First-principles data

compound  symmetry  functional  film k at 365 nm  n_film(365 nm)
BaBi2O5  Cmcm  r2SCAN, with independent particles  0.49  1.94
bismuth nickel manganese oxide  P21/c, no. 14  r2SCAN with the gap of HSE06, with independent particles  1.05  3.44
Sr2Mn2O5  Pbam, no. 55  r2SCAN+U with the gap of HSE06, with independent particles  0.26  2.85
HfTa3N6  P21/m, no. 11  r2SCAN, with independent particles  1.30  3.21
Hf6Sn2As  P-62m, no. 189  r2SCAN, with independent particles  2.27  2.67
Ti3PbN  Cmcm  r2SCAN, with independent particles  2.48  2.65
VF2  P42/mnm  r2SCAN with the gap of HSE06, with independent particles  0.00  1.64
FeTaSe3  P21/m, no. 11  r2SCAN+rVV10, with independent particles  1.63  2.52